First-principles data

When Sn3PtS7Se (space group R3m) (+0.5% uniaxial strain along [0001]) is calculated with PBE (remark: doubtful), the mean electron mass is 0.51 m_e. When GaAlIn4Se3S3 (space group Cm) (+2% (001) biaxial strain, out-of-plane dimension fixed) is calculated with LDA, the mean electron mass is 0.22 m_e.